First-principles data

NiAg$_3$, (111) slab, ~9 Å thick, outermost Ag replaced by Pt / DFT-PBEsol / work function 5.7 eV
Rb2PdTe2 in Immm, (100) surface, 8.0 Å film / optB88-vdW / work function 3.0 eV
GeSb$_2$Se$_2$Te$_2$ in Cm, monoclinic, 2D sheet, 2-layer / rVV10 (remark: doubtful) / work function 5.9 eV
TiMoN$_2$(10$\bar{1}$0) in P$\bar{3}$m1, trigonal, 4.9 Å thick film / DFT-PBEsol / work function 4.4 eV
Nb$_2$AsP(100) in Pmm2, orthorhombic, 15.2 Å thick film / DFT-PBEsol / work function 4.6 eV
W$_3$GeSi$_5$(010) in Fmm2, orthorhombic, 20.5 Å thick film / DFT-PBEsol / work function 4.4 eV
titanium(II) selenide (TiSe) in Pnma, orthorhombic, (001)-oriented surface, 9.3 Å thick film / DFT-PBEsol / work function 4.0 eV
PtCoOSe(11$\bar{2}$0) in R3m, rhombohedral, 7.7 Å thick film / DFT-PBE / work function 4.7 eV
Ta$_2$NbGe$_6$, (001) slab, t$_{film}$ ≈ 14 Å, surface ∥ parent {0001}_hex / DFT-r2SCAN / work function 4.5 eV
rock-salt LaTe in Fm-3m, (001) surface, 19.5 Å film / PBE+SOC / work function 2.9 eV
RuIr(11$\bar{2}$0) in R$\bar{3}$m, rhombohedral, 5.4 Å thick film / DFT-PBEsol / work function 4.9 eV
ZrTiN$_2$(110) in P4/mmm, tetragonal, 8.8 Å thick film / vdW-DF / work function 2.1 eV
molybdenum monophosphide (MoP), (10$\bar{1}$0) slab, ~8 Å thick / DFT (LDA) / work function 5.0 eV
AuBi2 in Fm-3m, (111) surface, 16.4 Å film / DFT-PBEsol / work function 4.1 eV
BaSrSi$_4$(100) in I$\bar{4}$m2, tetragonal, 4.5 Å thick film / WC (remark: doubtful) / work function 1.9 eV
TaSiAs in P4/nmm, (100) surface, 5.2 Å film / rVV10 / work function 4.8 eV
TaMoSe$_4$ in Pmmn, orthorhombic, 2D sheet, 1-layer / PBE+D3(BJ) / work function 5.4 eV
hexagonal diamond elemental tin(0001), 15.4-Å-thick slab passivated with hydrogen / DFT (LDA) / work function 4.7 eV
B20 manganese silicide(001), 6.8 Å thick film / DFT (LDA) / work function 4.3 eV
WMo$_3$(0001) in R$\bar{3}$m, rhombohedral, 3.6 Å thick film / DFT-PBE / work function 4.1 eV
CrMnAs$_2$, (010) slab, ~12 Å thick, indexed on the ordered crystal's axes / DFT-PBEsol / work function 3.9 eV
half-Heusler ScNiSb(110), 6.4 Å thick film / DFT-PBEsol / work function 4.1 eV
ZrGe in Pnma, (100) surface, 7.0 Å film / DFT (LDA) / work function 3.1 eV
WCu$_5$(10$\bar{1}$0) in P6$_3$22, hexagonal, 11.6 Å thick film / SCAN / work function 4.2 eV